PET-OMat-S (machine-learned potential) predicts that CsSnTe2S (P1) (remark: doubtful: the cell and its end members may not have kept one structure) has a ΔE$_{mix}$ vs. P$\bar{1}$ CsSnS$_{3}$ and P$\bar{1}$ CsSnTe$_{3}$ of 11.07 meV per atom.